Computed values

| compound | space group | case | functional | remark | surface energy [J/m²] | expt. |
|---|---|---|---|---|---|---|
| alpha-Ga2O3 | R-3c | (0001) surface, 4.5 Å film | DFT (PBE) | - | 0.96 | - |
| Al3Ni | C2/m | (010) surface plane, film thickness 8.3 Å | PET-OMat-S (machine-learned potential) | - | 1.11 | - |
| alpha-Fe | - | (110) surface plane, film thickness 11.8 Å | SevenNet-0 (machine-learned potential) | - | 1.25 | Fe (δ, Im-3m): mean surface energy 1.91 J/m² (at melting point, in argon, zero creep) |
| HfTiSi2 | Pmn21 | (100) surface, 9.2 Å film | DFT (PBEsol) | - | 2.13 | - |
| WMo2 | P-3m1 | (10-10) surface, 11.5 Å film | DFT (LDA) | doubtful: it includes the strain energy of another functional's geometry | 3.62 | - |
| Ru2SrAs2 | I4/mmm | (100) surface plane, film thickness 4.2 Å | DFT (r2SCAN) | - | 1.39 | - |
| C40 VSi2 | - | (0001) surface plane, film thickness 8.4 Å | PET-OMat-S (machine-learned potential) | - | 1.98 | - |
| ε-Ag3Sn | Pmmn | (100) surface, 9.5 Å film | WC | doubtful: it includes the strain energy of another functional's geometry | 0.74 | - |
| PtTiSi2 | Pmn2_1 | (100) surface plane, film thickness 6.1 Å | DFT (PBE) | - | 1.09 | - |
| AlGaRu2 | P4/mmm | (110) surface plane, film thickness 4.2 Å | PET-OMAD-S (machine-learned potential) | - | 2.14 | - |
| In2O3 | Pbcn | (100) surface, 4.0 Å film | DFT (PBE) | doubtful: it includes the strain energy of another functional's geometry | 1.08 | - |
| B2 CoBe | - | (110) surface plane, film thickness 14.5 Å | MACE-MPA-0 (machine-learned potential) | - | 2.71 | - |
| Al3Ga2P2As3 | Imm2 | (100) surface plane, film thickness 6.0 Å | PET-OMAD-S+D3(BJ) (machine-learned potential) | - | 1.12 | - |
| TiNbO4 | I-4m2 | (100) surface plane, film thickness 3.9 Å | DFT (PBE) | doubtful: it includes the strain energy of another functional's geometry | 0.56 | - |
| SnNiTi2 | Ama2 | (100) surface plane, film thickness 9.1 Å | MACE-MPA-0 (machine-learned potential) | - | 1.30 | - |
| PdAl2 | Fm-3m | (111) surface, 17.2 Å film | DFT (PBEsol) | doubtful: it includes the strain energy of another functional's geometry | 1.20 | - |
| Zn2AsI | P3m1 | (11-20) surface plane, film thickness 6.2 Å | DFT (PBEsol) | - | 0.29 | - |
| wurtzite GaAs | - | (10-10) surface plane, film thickness 6.9 Å | DFT (PBE) | doubtful: it includes the strain energy of another functional's geometry | 0.46 | GaAs (F-43m): surface energy 0.87 J/m² ((110) face, fracture energy, fracture experiments) |
| L12-ordered PtFe3 | - | (111) surface plane, film thickness 8.5 Å | MACE-MPA-0 (machine-learned potential) | - | 1.79 | - |
| CuCoGe2 | Pmn2_1 | (100) surface plane, film thickness 7.1 Å | DFT (PBE) | - | 1.30 | - |
| half-Heusler FeTaSb | - | (110) surface plane, film thickness 6.3 Å | SCAN | doubtful: it includes the strain energy of another functional's geometry | 2.36 | - |
| AlCo | R-3m | (10-10) surface plane, film thickness 4.6 Å | DFT (PBEsol) | - | 1.76 | - |
| L12 FePd3 | Pm-3m | (111) surface plane, film thickness 8.8 Å | SevenNet-l3i5 (machine-learned potential) | - | 1.29 | - |
| Zn3Sc | P6_3/mmc | (0001) surface plane, film thickness 8.6 Å | DFT (PBEsol) | - | 1.25 | - |